DFT results

The (101) face of ScAsS (#62) (top layer Sc, then S, from the bulk band edges) was studied in r2SCAN, where its electron affinity equals 4.03 eV.

Within r2SCAN with HSE06 band edges, F on O's site in LiInMo3O8 (P3m1) (site 3d at 0.16 0.84 0.78) (remark: further charges may be stable) is found to have a no. of unpaired electrons for defect charge +1 of 0.00 and a no. of unpaired electrons for defect charge 0 of 1.

Within DD-RSH-CAM, O vacancy in La3AgO6 (P2/m) (site 2l at 0.5 0.25 0.5) (remark: further charges may be stable) is found to have a (2+/+) level relative to the valence band maximum of 2.18 eV and a (2+/+) level's depth below the conduction band minimum of 1.25 eV.

The (001) surface of Sn2Se3 (Pnma) (ending in Se over Sn) was studied in r2SCAN+rVV10, where its surface energy σ equals 0.21 J m⁻².

C substituting for N (CN) in Sr₃P₆O₆N₈ (#147) (Wyckoff 2d, x = 1/3, y = 2/3, z = 0.58) was studied in r2SCAN with HSE06 band edges (remark: further charges may be stable), where its emission FWHM at 300 K for electron capture in charge state 0 equals 0.78 eV.

Zn2GaPN4 (I-4) was studied in r2SCAN with HSE06 band edges, where its Fermi-level limit for hole doping measured upward from the top of the valence band equals 1.94 eV and its depth of the n-type pinning level below EC equals 1.02 eV.

The (001) surface of CaIrZn2 (Cmcm) (ending in Zn over CaIr) was studied in r2SCAN, where its vacuum work function equals 4.04 eV.

Within r2SCAN, TiFeP (Pnma) is found to have a minimum iron–phosphorus bond distance d_min of 2.30 Å and a minimum titanium–phosphorus bond distance d_min of 2.50 Å.